an Ag monomer on Zr(0001) was studied in RPBE (remark: the same calculation in r2SCAN+rVV10 missed its lab check on metal adatoms; the program warned about an electronic state; the slab's magnetism may be an artefact), where its adsorption energy referenced to the isolated gas-phase atom (negative if bound) equals -2.479 eV.
Within RPBE, a single Mn atom adsorbed on the Ru(0001) surface at a biaxial tensile strain of 3% (remark: the same calculation in r2SCAN+rVV10 missed its lab check on metal adatoms) is found to have an adsorption energy referenced to the isolated gas-phase atom (negative if bound) of -3.129 eV.
a single copper adatom on the (111) surface of platinum with quarter-monolayer sulfur coverage was studied in r2SCAN+rVV10 (remark: this method missed its lab check on metal adatoms; the program warned about an electronic state; the added element's arrangement is assumed), where its adsorption energy referenced to the isolated gas-phase atom (negative if bound) equals -3.168 eV.
a Sb monomer on Hf(0001) was studied in r2SCAN+rVV10 (remark: not checked against measurements; the slab's magnetism may be an artefact), where its adsorption energy referenced to the isolated gas-phase atom (negative if bound) equals -4.571 eV.
Within PBEsol, a C monomer on Pd(100) (remark: not checked against measurements) is found to have an adsorption energy referenced to the isolated gas-phase atom (negative if bound) of -8.758 eV.
a single Pb adatom on Al(111) was studied in PBEsol (remark: the same calculation in r2SCAN+rVV10 missed its lab check on metal adatoms), where its adsorption energy referenced to the isolated gas-phase atom (negative if bound) equals -3.230 eV.
a single N adatom on Nb(100) was studied in r2SCAN+rVV10 (remark: not checked against measurements), where its adsorption energy referenced to the isolated gas-phase atom (negative if bound) equals -8.414 eV.
Within rev-vdW-DF2, a single H adatom on bare RuO2(110) (remark: not checked against measurements) is found to have an adsorption energy referenced to the isolated gas-phase atom (negative if bound) of -3.502 eV.
Within RPBE, a single B adatom on Ta(110) (remark: not checked against measurements) is found to have an adsorption energy referenced to the isolated gas-phase atom (negative if bound) of -6.166 eV.
a single Au adatom on V(110) was studied in PBEsol (remark: the same calculation in r2SCAN+rVV10 missed its lab check on metal adatoms), where its adsorption energy referenced to the isolated gas-phase atom (negative if bound) equals -4.476 eV.
Within r2SCAN+rVV10, a Mg monomer on Cu(110) (remark: this method missed its lab check on metal adatoms) is found to have an adsorption energy referenced to the isolated gas-phase atom (negative if bound) of -2.260 eV.
a B monomer on Ag(100) was studied in RPBE (remark: not checked against measurements), where its adsorption energy referenced to the isolated gas-phase atom (negative if bound) equals -3.876 eV.
a single Pd adatom on monolayer WSe2 was studied in PBEsol (remark: the same calculation in r2SCAN+rVV10 missed its lab check on metal adatoms), where its adsorption energy referenced to the isolated gas-phase atom (negative if bound) equals -2.389 eV.
Within r2SCAN+rVV10, atomic Au on a single PtS2 sheet (1T polytype, isolated adatom) (remark: this method missed its lab check on metal adatoms; may depend on the cell and k-mesh) is found to have an adsorption energy referenced to the isolated gas-phase atom (negative if bound) of -1.398 eV.
a single Sb atom adsorbed on TiN(111) with a complete O overlayer at the bulk-continuation N sites was studied in r2SCAN+rVV10 (remark: not checked against measurements; an idealized termination), where its adsorption energy referenced to the isolated gas-phase atom (negative if bound) equals -0.641 eV.
Within r2SCAN+rVV10, a Pt adatom on bare TiC(100) (remark: this method missed its lab check on metal adatoms) is found to have an adsorption energy referenced to the isolated gas-phase atom (negative if bound) of -4.847 eV.